LAK on r²SCAN geometries predicts that a Ga atom (bonded to 4 O; 3.88 Å from the defect) at an O vacancy (charge +2; the missing O was bonded to 2 Ga and 1 Zn; nearest metals Ga at 2.2 Å, Zn at 2.3 Å, Ga at 2.6 Å, Zn at 3.0 Å and Ga at 3.3 Å) in amorphous InGaZnO₄ with a low mass density of 5.24 g cm⁻³ (remark: such values missed their lab check; a learned potential made the glass; the structure isn't a minimum in HSE06; includes a lasting rearrangement of the glass) has a ⁷¹Ga C_Q of 19.5 MHz.

r2SCAN meta-GGA predicts that a Ga atom (with a share of the trapped electrons; neighbours O at 1.86, 1.93 and 1.95 Å; nearest metal Ga at 2.50 Å; 1.68 Å from the defect) at an O vacancy (charge 0; the missing O was bonded to 2 Ga and 1 Zn; nearest metals Ga at 1.3 Å, Ga at 1.7 Å, Zn at 2.3 Å, Ga at 3.1 Å and Zn at 3.1 Å) in amorphous In-Ga-Zn oxide (In:Ga:Zn = 1:3:6) (remark: such values missed their lab check; a learned potential made the glass) has a ⁷¹Ga C_Q of -23.7 MHz and an asymmetry ηQ of the quadrupole coupling tensor of 0.18.

HSE06 on r²SCAN geometries gives a Ga atom (bonded to 5 O at 1.88 to 2.08 Å) in amorphous ternary oxide containing indium and gallium in a mole ratio of 1 to 2 (quenched structure 2, no defects) (remark: such values missed their lab check; a learned potential made the glass) a ⁷¹Ga C_Q of -14.7 MHz.

r2SCAN meta-GGA gives a Ga atom (bonded to 4 O at 1.79 to 1.86 Å) in amorphous ternary oxide containing gallium and zinc in a mole ratio of 1 to 2 (quenched structure 2, no defects) (remark: such values missed their lab check; a learned potential made the glass) a ⁷¹Ga C_Q of -11.7 MHz and an asymmetry ηQ of the quadrupole coupling tensor of 0.26.

r2SCAN meta-GGA gives a Ga atom (bonded to 5 O; 3.80 Å from the defect) at interstitial H (charge +1; as a hydroxyl; nearest metals Ga at 2.4 Å, Ga at 2.5 Å, Ga at 3.0 Å, Ga at 3.3 Å and Ga at 3.4 Å) in a-Ga₂O₃ (remark: such values missed their lab check; a learned potential made the glass) a ⁷¹Ga C_Q of -7.4 MHz and an asymmetry ηQ of the quadrupole coupling tensor of 0.78.

LAK on r²SCAN geometries gives a Ga atom (bonded to 5 O; 3.67 Å from the defect) at an O vacancy (charge +2; the missing O was bonded to 2 In and 2 Zn; nearest metals Zn at 2.3 Å, In at 2.5 Å, Zn at 2.6 Å, In at 3.1 Å and In at 3.3 Å) in amorphous In-Ga-Zn-O (In:Ga:Zn = 4:2:3) (remark: such values missed their lab check; a learned potential made the glass) a ⁷¹Ga C_Q of 15.8 MHz.

LAK on r²SCAN geometries gives a Ga atom (neighbours O at 1.79, 1.86 and 1.87 Å; H at 1.61 Å; nearest metal In at 2.99 Å; 1.61 Å from the defect) at an O vacancy holding two H (charge +2; as one H on metal and a hydroxyl; the missing O was bonded to 1 In and 2 Ga; nearest metals In at 1.8 Å, Ga at 1.8 Å, Ga at 2.7 Å, Ga at 2.9 Å and Ga at 3.5 Å) in amorphous ternary oxide containing indium and gallium in a mole ratio of 3 to 1 (remark: such values missed their lab check; a learned potential made the glass) a ⁷¹Ga C_Q of -15.8 MHz and an asymmetry ηQ of the quadrupole coupling tensor of 0.50.

HSE06 on r²SCAN geometries predicts that a Ga atom (bonded to 5 O at 1.84 to 2.16 Å) in amorphous In-Ga-Zn-O (In:Ga:Zn = 1:3:2) (quenched structure 4, no defects) (remark: such values missed their lab check; a learned potential made the glass) has a ⁷¹Ga C_Q of 23.1 MHz.

r2SCAN meta-GGA gives a Ga atom (bonded to 4 O at 1.82 to 1.84 Å) in amorphous In-Ga-Zn-O (In:Ga:Zn = 2:2:1) (quenched structure 4, no defects) (remark: such values missed their lab check; a learned potential made the glass) a ⁷¹Ga C_Q of -15.4 MHz and an asymmetry ηQ of the quadrupole coupling tensor of 0.39.

HSE06 on r²SCAN geometries predicts that a Ga atom (bonded to 4 O; 3.85 Å from the defect) at an O vacancy (charge +2; the missing O was bonded to 2 In and 2 Zn; nearest metals Zn at 2.5 Å, Zn at 2.5 Å, In at 2.5 Å, In at 3.0 Å and Zn at 3.1 Å) in amorphous In-Ga-Zn-O (In:Ga:Zn = 2:1:3) (remark: such values missed their lab check; a learned potential made the glass) has a ⁷¹Ga C_Q of -9.6 MHz.

HSE06 on r²SCAN geometries predicts that a Ga atom (with a share of the trapped electrons; neighbours O at 1.88, 1.88 and 1.90 Å; nearest metal In at 2.77 Å; 1.32 Å from the defect) at an O vacancy (charge 0; the missing O was bonded to 2 In, 1 Ga and 1 Zn; nearest metals Ga at 1.3 Å, In at 2.0 Å, In at 2.4 Å, Zn at 2.5 Å and In at 3.5 Å) in amorphous In-Ga-Zn-O (In:Ga:Zn = 4:1:1) (remark: such values missed their lab check; a learned potential made the glass) has a ⁷¹Ga C_Q of -11.7 MHz and an asymmetry ηQ of the quadrupole coupling tensor of 0.52.

HSE06 on r²SCAN geometries predicts that a Ga atom (bonded to 4 O; 3.30 Å from the defect) at interstitial H (charge -1; as a hydroxyl; nearest metals Zn at 2.5 Å, In at 2.6 Å, Zn at 2.6 Å, Zn at 2.9 Å and Zn at 3.0 Å) in amorphous In-Ga-Zn-O (In:Ga:Zn = 1:1:2) (remark: such values missed their lab check; a learned potential made the glass; it may ionize in a larger cell; metals trap two of the electrons, and in HSE06 such forms are almost never as stable as charge +1; includes a lasting rearrangement of the glass) has a ⁷¹Ga C_Q of 9.0 MHz.